Simulation summary

Task: estimate the r2SCAN meta-GGA result for rhombohedral tricalcium silicate (R3m, #160).
Answer: maximum thickness-shear electromechanical coupling coefficient k² 0.2 %, thin-film piezo coefficient e31f (max.) 0.26 C m⁻² and maximum piezoelectric energy-harvesting figure of merit (FOM) 0.5 GPa

Q: What does r2SCAN meta-GGA give for ZnAl$_{2}$Se$_{2}$S$_{2}$ (C2, #5)?
A: The maximum thickness-shear electromechanical coupling coefficient k² is 0.6 %, the thin-film piezo coefficient e31f (max.) is 0.15 C m⁻² and the maximum piezoelectric energy-harvesting figure of merit (FOM) is 0.31 GPa.